DFT results

LAK on r2SCAN geometries gives an O atom (neighbours Zn at 1.93 Å (which has 4 O), Zn at 2.02 Å (4 O), Zn at 2.02 Å (4 O), Zn at 2.18 Å (5 O); 2.42 Å from the defect) with the most spin in its sphere at interstitial H (charge 0; as H on metal; nearest metals Zn at 1.7 Å, Zn at 1.7 Å, Zn at 2.6 Å, Zn at 2.7 Å and Zn at 3.0 Å) in InGaZnO$_4$ (amorphous, quench rate = 270 K/ps) (remark: a learned potential made the glass; this form is never the stable one in HSE06) an A$_{iso}$(¹⁷O) of -70.0 MHz, a smallest-magnitude principal value of the ¹⁷O hyperfine tensor of -32.0 MHz, a ¹⁷O hyperfine tensor eigenvalue of second-largest magnitude of -32.0 MHz and a principal ¹⁷O hyperfine coupling constant of largest magnitude of -147 MHz.